First-principles data

Crystal & Case & Functional & Remark & Thermodynamic threshold (T = 0 K) [eV] \\
\hline
gas-phase dissociative ionization e⁻ + Ru(CO)4(NMe3) → Ru(CO)4⁺ + NMe3 + 2 e⁻ & - & PBE0-D3(BJ)//ωB97X-D3(BJ) & not checked against measurements & 8.49 \\
gas-phase dissociative ionization e⁻ + Fe(chd)(CO)2 → Fe(chd)(CO) + CO⁺ + 2 e⁻ & chd: 1,3-cyclohexadiene & ωB97M-V//ωB97X-D3(BJ) & not checked against measurements; the double hybrid and the other functionals disagree; a ground state's spin is unsure; spin-contaminated & 15.26 \\
Cl⁻ production by DEA to gas-phase PH$_2$Cl with PH$_2$ as the neutral fragment & - & r2SCAN-D4//ωB97X-D3(BJ) & not checked against measurements & -0.32 \\
gas-phase ion-pair formation e⁻ + GeH(OMe)2 → GeH(OMe)⁻ + OCH3⁺ (rearranged) + e⁻ & - & B2GP-PLYP-D3(BJ)//ωB97X-D3(BJ) & not checked against measurements & 8.81 \\
gas-phase dissociative ionization e⁻ + Ru(CO)4(NMe3) → Ru(CO)3(NMe3)⁺ + CO + 2 e⁻ & - & r2SCAN-D4//ωB97X-D3(BJ) & not checked against measurements & 8.17 \\
the gas-phase dissociative ionization e⁻ + GeHF3 → GeF3⁺ + H + 2 e⁻ & - & PBE0-D3(BJ)//ωB97X-D3(BJ) & not checked against measurements & 13.62 \\
the gas-phase dissociative electron attachment e⁻ + TiCl2(NEtMe) → TiCl(NEtMe) + Cl⁻ & - & ωB97M-V//ωB97X-D3(BJ) & not checked against measurements & 1.22 \\
the gas-phase ion-pair formation e⁻ + GaMe2(NMe2) → GaMe(NMe2)⁺ + CH3⁻ + e⁻ & - & CCSD(T)//ωB97X-D3(BJ) & not checked against measurements & 9.39 \\